Within rev-vdW-DF2, the elementary step SiF$_{2}$I$_{2}$* → SiF$_{2}$I* + I* at the Si/Ti-terminated (0001) surface of Ti$_{5}$Si$_{3}$ (remark: this method missed its lab check; the program warned about an electronic state; an adsorbate has partly split; it probably has a faster way to split) is found to have a forward activation barrier from the adsorbed reactant of 0.15 eV.
Within LAK on r2SCAN geometries, an O atom (bonded to 2 In and 1 Zn at 1.98 to 2.14 Å) in amorphous In-Ga-Zn-O (In:Ga:Zn = 2:1:2) (pristine, quenched model 6) (remark: such values missed their lab check; a learned potential made the glass) is found to have a C_Q(¹⁷O) of 4.44 MHz.
Within transition-state theory on r2SCAN+rVV10, the reaction Si-CH3 + H2S → Si-SH + CH4 of one molecule with one Si-CH3 bond in hydrogenated amorphous silicon carbide (SiC:H) with 42% H (modelled as Si40C44H60) (at one 1.89 Å bond picked for a low product, with the attacked Si bonded to 4 C, and the leaving C to 3 H and 1 Si at angles of 104°, 109° and 122° to the bond) (remark: not checked against measurements; the glass is a bond-switching model; the highest of 2 saddles; no tunnelling or back reaction) is found to have a log10(A/s⁻¹) at 900 °C (ZPE term included in A) of 12.6.
*Ru(CH$_{2}$CHCHCH$_{2}$)(CO)$_{3}$ → *Ru(CH$_{2}$CHCHCH)(CO)$_{3}$ + *H on NH*-precovered Ru(0001), 7.5 NH* nm⁻² (surface cell area 1.59 nm²) was studied in r2SCAN+rVV10//rev-vdW-DF2 (remark: the same calculation in rev-vdW-DF2 missed its lab check on clean surfaces' barriers; a ligand is bound by another atom than usual; the layer has a lower arrangement that the search missed), where its forward activation barrier from the adsorbed reactant equals 0.36 eV.
the gas-phase dissociation PdCpH → PdH + Cp was studied in r2SCAN-D4//ωB97X-D3(BJ) (remark: not checked against measurements), where its bond dissociation energy at 0 K equals 2.12 eV.
Pt on Si's site with added H near the interface of SiO2 on Si0.75Ge0.25(001) strained to Si (located in Si$_{0.75}$Ge$_{0.25}$, interface 1 at a distance of 3.4 Å) was studied in r²SCAN (remark: one site in one model; not checked against measurements), where its H binding energy (positive if bound) relative to interstitial H 8.3 Å into Si$_{0.75}$Ge$_{0.25}$, Fermi level at the Si$_{0.75}$Ge$_{0.25}$ VBM equals 1.26 eV, its energy gained by moving H from an interstitial site 8.3 Å into Si$_{0.75}$Ge$_{0.25}$ to the bound site, E$_{F}$ at the gap centre of Si$_{0.75}$Ge$_{0.25}$ equals 1.68 eV and its energy gained by moving H from an interstitial site 8.3 Å into Si$_{0.75}$Ge$_{0.25}$ to the bound site, E$_{F}$ at the conduction-band edge of Si$_{0.75}$Ge$_{0.25}$ equals 1.49 eV.
A substitutional Sb impurity paired with a substitutional Si impurity ($\mathrm{Sb_{Ge}}$–$\mathrm{Si_{Ge}}$) in diamond-cubic Ge (space group #227) (at the measured lattice, charge +1, C3v symmetry, local vibrational mode: the highest of 2, 2-fold degenerate) was studied in RPBE, where its harmonic vibrational frequency (64-site supercell, single k-point) equals 393 cm-1.
Te-doped AlN (P63mc, 6.25% of N sites substituted, 3.0×10²¹ cm⁻³) (periodic dopants in charge state q = 0, undoped lattice parameters from r2SCAN, w/o SOC) was studied in LAK on r2SCAN geometries (remark: not checked against measurements; the structure may be peculiar to so small a cell), where its computed mean energy of the second-lowest minority-spin impurity band in the gap above the valence band edge equals 0.86 eV, its computed bottom of the second-lowest minority-spin impurity band in the gap above the valence band edge equals 0.16 eV, its computed upper edge of the second-lowest minority-spin in-gap impurity band relative to the VBM equals 1.40 eV, its band filling of the second-lowest minority-channel impurity band inside the gap equals 100 %, its percentage of the second-lowest minority-spin in-gap impurity band on Te equals 46 % and its projection of the second-lowest minority-spin in-gap impurity band onto the atoms adjacent to Te equals 12 %.